We ran a learned potential, Reuss's bound at 300 K, on a structure that the potential relaxed and DFT didn't on CaMgP2Se6 (Pc) and found that its MLIP-predicted bulk modulus (Reuss average) at 300 K is 36.1 GPa.
We ran r²SCAN on EuPd2AuP (P4/nmm) and found that its net magnetic moment μ is 1.39 μB/atom.